{"formula": "Ba₂Sr₄N₃H₃", "sg": "C2/m", "case": "ε_biax = +1.5% in the (010) plane, all other strains zero", "xc": "HSE03", "calculated bandgap [eV]": 2.41}
{"formula": "AlGaS₃", "sg": "Pmm2", "case": "constrained to the AlGaSe₃ lattice", "xc": "HSE03", "calculated bandgap [eV]": 2.41}
{"formula": "YGeTaO₆", "sg": "P-31m", "xc": "HSE06", "calculated bandgap [eV]": 4.42}
{"formula": "ordered Cd₀.₄Hg₀.₂Zn₀.₄Se", "sg": "R3m", "xc": "r2SCAN", "calculated bandgap [eV]": 0.59}
{"formula": "K₂NaLaF₆", "sg": "I4/m", "case": "biaxial ε∥ = -0.75%, (001) plane", "xc": "HSE06", "calculated bandgap [eV]": 8.22}
{"formula": "ordered SnReS₀.₅Te₃.₅", "sg": "P3m1", "xc": "r2SCAN", "calculated bandgap [eV]": 0.00}
{"formula": "Hf₄SnS₉Se", "sg": "P3m1", "case": "external pressure of 4 GPa", "xc": "rev-vdW-DF2", "calculated bandgap [eV]": 0.24}
{"formula": "MgNa₂SnSe₄", "sg": "I-4", "xc": "r2SCAN", "calculated bandgap [eV]": 2.27}